DFT results

When the point defect N_O in hexagonal lanthana (net spin moment: 1 μB for charge +6, 0 μB for charge +5, metastable defect configuration for charge +5) is calculated with r2SCAN (remark: it has rearranged away from the named sites; one charge is never the lowest (negative U); an unsure charge correction; one charge would lose its carrier to a band; one vibration describes it poorly; from an extrapolated curve; such barriers missed their lab check, and real ones can be far lower), the Eb (Marcus), electron capture, q = +6 is 0.92 eV.

We ran HSE06 on the point defect Sr_Zr in monoclinic zirconium dioxide in P21/c (μ_tot(q = -1) = 1 μB, μ_tot(q = -2) = 0 μB) (remark: one charge is never the lowest (negative U); from an extrapolated curve; such barriers missed their lab check, and real ones can be far lower) and found that its Eb (Marcus), electron capture, q = -1 is 1.26 eV.